First-principles data

Mg3P2 (space group P-3m1), (11-20) surface, 8.3 Å film / GGA-PBEsol / calculated minimum direct band gap 0.902 eV; vs lab value: bulk Mg3P2 (Ia-3): band gap = 1.6 eV (approximate value)
Mg3Bi (space group Pm-3m) / PBE+D3(BJ) / calculated band-gap energy 0.0 eV
K2Li2HfTiN4 (space group I-42m) / GGA-PBE / bulk modulus B 62 GPa
In3PAs2 (space group I-4m2) / GGA-PBEsol / bulk modulus B 59 GPa
Zr3CN2 (space group P-3m1), neutral B at an interstitial site (B(i)), supercell size: 24 atoms / GGA-PBE / density of states within about 0.4 eV of the Fermi energy 0.266 states/eV per atom
TaNb2C3(001) slab (space group I4/mmm), 13.4-Å-thick slab / LDA / density of states within about 0.2 eV of the Fermi energy 0.327 states/eV per atom
Na5Li3F8 (space group I4/mmm) / GGA-PBEsol (remark: doubtful: the cell and its end members may not have kept one structure) / energy of mixing ΔE_mix (reference states: LiF and NaF, both in space group Fm-3m) 61.87 meV atom⁻¹
WGeSi (space group I4mm), Zn atom occupying a Ge lattice site (ZnGe), 1 out of 9 / rev-vdW-DF2 / density of states within about 0.4 eV of the Fermi energy 0.254 states/eV per atom
anhydrite (calcium sulfate), neutral S vacancy (VS), supercell size: 36 atoms / LDA / calculated max. energy gap near EF 3.130 eV / calculated energy gap between occupied and unoccupied states 1.359 eV
AgPd2AuSn2(10-10) slab (space group P-3m1), 16.1-Å-thick slab / LDA / calculated band-gap energy 0.0 eV
cubic magnesium stannide(110) slab, 9.5-Å-thick slab / GGA-PBEsol / ionization energy 3.8 eV
Ga3AsSb2(110) slab (space group Cmc21), 4.1-Å-thick slab / GGA-PBEsol / electron affinity (EA) 3.8 eV